First-principles data

1. MgHg₃ZnTe₅ (Imm2), (100) in-plane biaxial strain of -1.5%: PBE+D4 (remark: doubtful: the gap is so narrow that the bands may be crossed or inverted) calculated smallest direct gap 0.138 eV
2. TiNiSi (F-43m), -3.6% biaxial strain in the (110) plane: PET-MAD-S 1.6 (machine-learned potential) (remark: without LO-TO splitting) top optical phonon 411 cm⁻¹
3. manganese diboride (MnB₂) (P6/mmm), (0001) in-plane biaxial strain of +1.6%: r2SCAN net moment 0.0 μB per atom [experiment: unstrained MnB2 (AlB2 type, P6/mmm): saturation moment per atom 0.0833 μB (bulk magnetic measurements)]
4. SnSiO₄ (P2), -3% uniaxial deformation along [010]: PET-OMAD-S+D3(BJ) (machine-learned potential) energy relative to the unstrained cell 0.819 meV/atom, uniaxial stress, positive in tension -0.671 GPa